Computed values

1. Si, S<sub>Si</sub>, charge +1, spin 1/2, about C3v symmetry, nucleus: Si with 4 Si at 2.36 to 2.37 Å, 8.06 Å from the atom with the most spin, mean of 3 alike: HSE (remark: the isotropic part lacks core polarization) isotropic ²⁹Si hyperfine parameter A<sub>iso</sub> -11.4 MHz, anisotropic ²⁹Si hyperfine constant b (A∥ = a + 2b) -0.35 MHz